First-principles data

NbVRu2 (P4/mmm), (110) surface, 6.2 Å film / HISS / computed energy band gap: 0.00 eV